Computed values

compound; symmetry; theory; result
Pt3CuZn4; I4/mmm; DFT (r2SCAN); "Pt 5d PDOS per atom integrated over occupied states 9.3; band center ε_5d − E_F of occupied Pt states -3.59 eV; Cu 3d PDOS per atom integrated over occupied states 9.8; band center ε_3d − E_F of occupied Cu states -3.19 eV; Zn 3d PDOS per atom integrated over occupied states 10; band center ε_3d − E_F of occupied Zn states -7.59 eV"
NiAs-type CrTe; P63/mmc; DFT (r2SCAN); "magnitude of m_s(Cr) with SOC 3.86 Bohr magnetons; magnitude of m_s(Te) with SOC 0.15 Bohr magnetons; net spin moment with SOC 4.00 μB per formula unit"